Simulation summary

| Crystal | Symmetry | System | Method | Remark | Isotropic ¹⁷⁷Hf hyperfine coupling a [MHz] | Axial ¹⁷⁷Hf hyperfine coupling b (A∥ = a + 2b) [MHz] |
|---|---|---|---|---|---|---|
| HfZrO4 | Pc | Al on Hf's site next to interstitial H, polar orthorhombic phase, Hf and Zr in alternate (001) planes, charge +1, spin 1/2, about C1 symmetry, nucleus: Hf with 7 O at 2.08 to 2.22 Å, 2.13 Å from the atom with the most spin | DD-PBE0 on HSE06 geometries | a lower, rearranged state exists; the isotropic part lacks core polarization | -22.5 | -0.71 |
| baddeleyite-type hafnium dioxide | - | titanium dopant on a hafnium site neighboring a lutetium dopant on a hafnium site (Ti(Hf)–Lu(Hf)), charge 0, spin 1/2, about C1 symmetry, nucleus: Hf with 7 O at 2.04 to 2.27 Å, 2.27 Å from the atom with the most spin | DD-PBE0 on HSE06 geometries | hardly checked against measurements for such a metal; the isotropic part lacks core polarization | -12.6 | -0.59 |
| hafnon (hafnium orthosilicate) | - | missing oxygen atom neighboring a silicon antisite on the hafnium site (v(O)–Si(Hf)), charge +1, spin 1/2, about Cs symmetry, nucleus: Hf with 8 O at 2.10 to 2.28 Å, 3.65 Å from the atom with the most spin | DD-PBE0 on HSE06 geometries | this charge is never the stable one; the isotropic part lacks core polarization | 29.8 | 2.24 |